First-principles data

At the r2SCAN level, ScMgPt₂ (Cmmm) shows a plasma frequency of 6.33 eV, a rms Fermi velocity of 7.78 ×10⁵ m/s, a resistivity times mean free path of 10.3 ×10⁻¹⁶ Ω m², a lowest plasma frequency of 3.09 eV, a highest plasma frequency of 7.72 eV and a resistivity times mean free path along best axis of 7.59 ×10⁻¹⁶ Ω m².
At the r2SCAN level, PdPt3Zn (P21/m) shows a plasma frequency of 2.96 eV, a rms Fermi velocity of 2.11 ×10⁵ m/s, a resistivity times mean free path of 13.9 ×10⁻¹⁶ Ω m², a lowest plasma frequency of 2.61 eV, a highest plasma frequency of 3.28 eV and a resistivity times mean free path along best axis of 11.3 ×10⁻¹⁶ Ω m².
According to r2SCAN, Nb₁₃Ru₃ (Amm2) has a plasma frequency of 5.66 eV, a rms Fermi velocity of 5.83 ×10⁵ m/s, a resistivity times mean free path of 9.72 ×10⁻¹⁶ Ω m², a lowest plasma frequency of 5.56 eV, a highest plasma frequency of 5.84 eV and a resistivity times mean free path along best axis of 9.22 ×10⁻¹⁶ Ω m².
At the r2SCAN level, Pr₂AuP₂O (C2/m) shows a plasma frequency of 1.11 eV, a rms Fermi velocity of 3.76 ×10⁵ m/s, a resistivity times mean free path of 162 ×10⁻¹⁶ Ω m², a lowest plasma frequency of 0.67 eV, a highest plasma frequency of 1.32 eV and a resistivity times mean free path along best axis of 120 ×10⁻¹⁶ Ω m².
At the r2SCAN level, Nb₂CrFe (P4/mmm) shows a plasma frequency of 5.60 eV, a rms Fermi velocity of 5.32 ×10⁵ m/s, a resistivity times mean free path of 8.88 ×10⁻¹⁶ Ω m², a lowest plasma frequency of 5.56 eV, a highest plasma frequency of 5.61 eV and a resistivity times mean free path along best axis of 8.67 ×10⁻¹⁶ Ω m².
At the r2SCAN level, Ba₂Mg₁₂In₅ (R3̄m) shows a plasma frequency of 3.41 eV, a rms Fermi velocity of 6.04 ×10⁵ m/s, a resistivity times mean free path of 27.3 ×10⁻¹⁶ Ω m², a lowest plasma frequency of 3.09 eV, a highest plasma frequency of 3.56 eV and a resistivity times mean free path along best axis of 25.1 ×10⁻¹⁶ Ω m².
At the r2SCAN level, MgTi2Pt2 (P4/mbm) shows a plasma frequency of 3.36 eV, a rms Fermi velocity of 4.05 ×10⁵ m/s, a resistivity times mean free path of 19.1 ×10⁻¹⁶ Ω m², a lowest plasma frequency of 2.27 eV, a highest plasma frequency of 4.84 eV and a resistivity times mean free path along best axis of 9.92 ×10⁻¹⁶ Ω m².
According to r2SCAN, ScFeNiGe2 (I-4m2) has a plasma frequency of 1.89 eV, a rms Fermi velocity of 2.08 ×10⁵ m/s, a resistivity times mean free path of 30.4 ×10⁻¹⁶ Ω m², a lowest plasma frequency of 1.83 eV, a highest plasma frequency of 1.92 eV and a resistivity times mean free path along best axis of 29.2 ×10⁻¹⁶ Ω m².
At the r2SCAN level, RbLiCmO3 (Cmcm) shows a plasma frequency of 1.40 eV, a rms Fermi velocity of 2.18 ×10⁵ m/s, a resistivity times mean free path of 65.8 ×10⁻¹⁶ Ω m², a lowest plasma frequency of 0.47 eV, a highest plasma frequency of 2.17 eV and a resistivity times mean free path along best axis of 34.1 ×10⁻¹⁶ Ω m².
At the r2SCAN level, Nb2AuB2 (Cmmm) shows a plasma frequency of 4.28 eV, a rms Fermi velocity of 5.03 ×10⁵ m/s, a resistivity times mean free path of 15.3 ×10⁻¹⁶ Ω m², a lowest plasma frequency of 2.96 eV, a highest plasma frequency of 5.00 eV and a resistivity times mean free path along best axis of 11.5 ×10⁻¹⁶ Ω m².
According to r2SCAN, Sr2NiCu3Si2 (P3m1) has a plasma frequency of 4.41 eV, a rms Fermi velocity of 5.90 ×10⁵ m/s, a resistivity times mean free path of 17.5 ×10⁻¹⁶ Ω m², a lowest plasma frequency of 1.99 eV, a highest plasma frequency of 5.22 eV and a resistivity times mean free path along best axis of 13.0 ×10⁻¹⁶ Ω m².
According to r2SCAN, Zr₃Ni₂IrAl₃ (P6̄2m) has a plasma frequency of 3.38 eV, a rms Fermi velocity of 3.35 ×10⁵ m/s, a resistivity times mean free path of 15.0 ×10⁻¹⁶ Ω m², a lowest plasma frequency of 2.15 eV, a highest plasma frequency of 5.00 eV and a resistivity times mean free path along best axis of 7.10 ×10⁻¹⁶ Ω m².
At the r²SCAN+rVV10 level, Ba₂AuUS₅ (Cmc2₁) shows a plasma frequency of 1.24 eV, a rms Fermi velocity of 2.11 ×10⁵ m/s, a resistivity times mean free path of 74.0 ×10⁻¹⁶ Ω m², a lowest plasma frequency of 0.12 eV, a highest plasma frequency of 1.79 eV and a resistivity times mean free path along best axis of 35.3 ×10⁻¹⁶ Ω m².
According to r2SCAN, La₂Pd₂In₃ (C2/m) has a plasma frequency of 3.55 eV, a rms Fermi velocity of 4.34 ×10⁵ m/s, a resistivity times mean free path of 18.0 ×10⁻¹⁶ Ω m², a lowest plasma frequency of 3.26 eV, a highest plasma frequency of 4.01 eV and a resistivity times mean free path along best axis of 14.4 ×10⁻¹⁶ Ω m².
At the r2SCAN level, ordered Sr₀.₂₅Ca₀.₇₅Ni₂ (R3m) shows a plasma frequency of 2.98 eV, a rms Fermi velocity of 2.62 ×10⁵ m/s, a resistivity times mean free path of 16.0 ×10⁻¹⁶ Ω m², a lowest plasma frequency of 2.94 eV, a highest plasma frequency of 3.01 eV and a resistivity times mean free path along best axis of 15.8 ×10⁻¹⁶ Ω m².
At the r2SCAN level, ordered Mg₂In₂.₅Ga₀.₅ (P1̄) shows a plasma frequency of 7.51 eV, a rms Fermi velocity of 11.6 ×10⁵ m/s, a resistivity times mean free path of 10.8 ×10⁻¹⁶ Ω m², a lowest plasma frequency of 6.88 eV, a highest plasma frequency of 7.90 eV and a resistivity times mean free path along best axis of 9.84 ×10⁻¹⁶ Ω m².
According to r2SCAN, SrAu₄ (C2/m) has a plasma frequency of 5.38 eV, a rms Fermi velocity of 9.18 ×10⁵ m/s, a resistivity times mean free path of 16.1 ×10⁻¹⁶ Ω m², a lowest plasma frequency of 4.89 eV, a highest plasma frequency of 6.12 eV and a resistivity times mean free path along best axis of 12.7 ×10⁻¹⁶ Ω m².
At the r2SCAN level, CaLa₃Mg₂ (P4/mmm) shows a plasma frequency of 2.18 eV, a rms Fermi velocity of 3.16 ×10⁵ m/s, a resistivity times mean free path of 36.0 ×10⁻¹⁶ Ω m², a lowest plasma frequency of 0.85 eV, a highest plasma frequency of 2.60 eV and a resistivity times mean free path along best axis of 26.0 ×10⁻¹⁶ Ω m².
At the r2SCAN level, ZrGeAs (P4/nmm) shows a plasma frequency of 5.10 eV, a rms Fermi velocity of 7.95 ×10⁵ m/s, a resistivity times mean free path of 16.0 ×10⁻¹⁶ Ω m², a lowest plasma frequency of 2.35 eV, a highest plasma frequency of 6.03 eV and a resistivity times mean free path along best axis of 11.7 ×10⁻¹⁶ Ω m².
According to r2SCAN, Y₂AuGa₂ (C2/m) has a plasma frequency of 2.81 eV, a rms Fermi velocity of 4.13 ×10⁵ m/s, a resistivity times mean free path of 27.3 ×10⁻¹⁶ Ω m², a lowest plasma frequency of 2.06 eV, a highest plasma frequency of 3.60 eV and a resistivity times mean free path along best axis of 17.9 ×10⁻¹⁶ Ω m².
At the r2SCAN level, MgCoGe (P4/nmm) shows a plasma frequency of 4.50 eV, a rms Fermi velocity of 5.48 ×10⁵ m/s, a resistivity times mean free path of 13.7 ×10⁻¹⁶ Ω m², a lowest plasma frequency of 4.37 eV, a highest plasma frequency of 4.75 eV and a resistivity times mean free path along best axis of 12.4 ×10⁻¹⁶ Ω m².
At the r2SCAN level, ScRh₂ (Fd3̄m) shows a plasma frequency of 3.54 eV, a rms Fermi velocity of 3.73 ×10⁵ m/s and a resistivity times mean free path of 15.8 ×10⁻¹⁶ Ω m².
According to r2SCAN, Y₅P₄S (I4/m) has a plasma frequency of 3.58 eV, a rms Fermi velocity of 7.91 ×10⁵ m/s, a resistivity times mean free path of 30.7 ×10⁻¹⁶ Ω m², a lowest plasma frequency of 3.50 eV, a highest plasma frequency of 3.72 eV and a resistivity times mean free path along best axis of 28.4 ×10⁻¹⁶ Ω m².
According to r2SCAN, Dy₄CrGa₁₂ (Im3̄m) has a plasma frequency of 3.98 eV, a rms Fermi velocity of 6.09 ×10⁵ m/s, a resistivity times mean free path of 20.4 ×10⁻¹⁶ Ω m² and a spin polarisation of current of -3 %.